According to HSE06, the point defect Ir_{In} in bixbyite indium sesquioxide in #206 (charge +3, spin 3/2, on the In site with 6 O at a mean 2.18 Å, about S6 symmetry, nucleus: Ir with 6 O at 1.93 Å, part of the defect and with the most spin) (remark: transition-metal guests' couplings missed their lab check; much of the isotropic part may be the PAW potential's error; the PAW potential made test molecules' isotropic parts too large; the orbital term is left out, and may be large; the isotropic part lacks core polarization; in a test radical the isotropic part was over 25% off the all-electron value) has a ¹⁹³Ir A-tensor principal component of least magnitude of -65.2 MHz, a principal value of A(¹⁹³Ir) of intermediate magnitude of -65.9 MHz and a principal value of A(¹⁹³Ir) with the largest magnitude of -65.9 MHz. According to rev-vdW-DF2 on r²SCAN+rVV10 geometries, one triplet O2 molecule in Na2Si2O5 (amorphous) (energetically preferred site in one glass model, centered 2.37 Å from the nearest atom of the unperturbed network, closest approach O–Na at 2.58 Å) (remark: not checked against measurements; a learned potential made the glass; bonds of the glass change; the search can miss sites where the gas takes an electron or reacts) has an insertion energy (from the gas phase, negative when bound) of 0.04 eV. At the r2SCAN level, an O atom (bonded to 2 In and 2 Zn; 3.10 Å from the defect) at interstitial H (charge -1; as a hydroxyl; nearest metals Zn at 2.3 Å, Zn at 2.4 Å, Zn at 2.5 Å, Zn at 2.6 Å and In at 2.8 Å) in amorphous InGaZnO_x (In/Ga/Zn molar ratio 2/1/3) (remark: such values missed their lab check; a learned potential made the glass; metals trap two of the electrons, and in HSE06 such forms are almost never as stable as charge +1; includes a lasting rearrangement of the glass) shows a C_Q(¹⁷O) of 1.53 MHz and a quadrupole asymmetry parameter η of 0.77. According to r²SCAN with semicore states, a Zn atom (bonded to 4 O at 1.91 to 2.18 Å) in non-crystalline In-Zn oxide of metal composition In:Zn = 2:1 (defect-free quenched configuration #5) (remark: such values missed their lab check; a learned potential made the glass) has a ⁶⁷Zn quadrupolar coupling constant C_Q of 29.1 MHz.